{"formula": "Hf3ZrS8", "sg": "#10", "case": "isolated sheet, thickness of 2 layers", "xc": "HSE06@PBE", "CBM depth below vacuum [eV]": 4.9}